{"formula": "CrSn24Ge7Te32", "sg": "R3m", "xc": "r2SCAN+rVV10", "shear modulus of elasticity [GPa]": 22, "Young's modulus [GPa]": 56}
{"formula": "In8Ru(PF6)7F6", "sg": "P-1", "xc": "r²SCAN", "V/N [Å^3/atom]": 15.0}
{"formula": "ThPdGa5", "sg": "P4/mmm", "case": "(112) facet", "xc": "r²SCAN", "vacuum work function [eV]": 3.98}
{"formula": "zircon (ZrSiO4)", "xc": "G₀W₀@r2SCAN", "calculated E_g,dir − E_g (G0W0, no excitonic effects) [eV]": 0.28}